According to rev-vdW-DF2, CH3CH(CH3)CHC(CH3)CH3 adsorbed on the Ru(0001) surface has a closest C(ads)–Ru(surf) contact of 2.20 angstrom, a closest H(ads)–Ru(surf) contact of 1.91 angstrom, a d_max(C-C) within the adsorbate of 1.54 angstrom and a longest C-H bond length in the adsorbate of 1.16 angstrom.